DFT results

Calculations on the (10-11) surface of LaBiO3 [R-3] (10.2 Å film) with vdW-DF-cx yield a surface energy per unit area of 1.1 J/m².

Calculations on an orthorhombic Ni3P(001) slab [Cmcm] (16.4 Å thick layer) with HISS (remark: doubtful: it includes the strain energy of another functional's geometry) yield a surface energy per unit area of 2.1 J/m².

With PET-OMAD-S (machine-learned potential), we obtain for the (100) surface of Ba2TaAs3 [Cmcm] (12.8 Å film) a surface energy per unit area of 0.5 J/m².

With r2SCAN+SOC, we obtain for a tetragonal BaAg3In(100) slab [I4mm] (5.0 Å thick layer) (remark: doubtful: it includes the strain energy of another functional's geometry) a surface energy per unit area of 0.6 J/m².

Calculations on a tetragonal CeRh2Sn2(100) slab [P4/nmm] (4.4 Å thick layer) with DFT (PBEsol) yield a surface energy per unit area of 0.9 J/m².

Calculations on an orthorhombic Zr3GeO(100) slab [Cmcm] (3.5 Å thick layer) with r2SCAN+D3(BJ) yield a surface energy per unit area of 2.0 J/m².

Calculations on a tetragonal Ga2PSb(110) slab [I-42d] (12.3 Å thick layer) with HISS (remark: doubtful: it includes the strain energy of another functional's geometry) yield a surface energy per unit area of 0.7 J/m².

Calculations on an orthorhombic Ga2BN2P(100) slab [Imm2] (9.6 Å thick layer) with PET-MAD-S 1.6 (machine-learned potential) yield a surface energy per unit area of 1.3 J/m².